Simulation summary

DFT-HSE06 gives an O atom (bonded to 2 Si at 1.62 to 1.63 Å with an angle of 148°; 2.0 Å from the defect's centre; 0.7 Å into the Si from the interface) at a Si dangling bond (backed by two Si and one O) with added F (charge 0; 0.7 Å into the Si from the interface) in a stack of SiO₂/Si(001) (remark: one small model of the interface) a q_IAO(O) in the ground state of -0.89 e. DFT-HSE06 predicts that an O atom (bonded to 2 Si at 1.59 to 1.66 Å with an angle of 150°; 3.3 Å from the defect's centre; 1.0 Å into the amorphous SiO2 from the Si/SiO2 interface at the channel's upper face) at a Si dangling bond (backed by three Si) (charge -1; 0.3 Å into the Si from the Si/SiO2 interface at the channel's upper face) in a stack of Si(001)-supported HfO₂/SiO₂ containing Al dopants (remark: one small model of the interface) has a q_IAO(O) in the ground state of -0.90 e.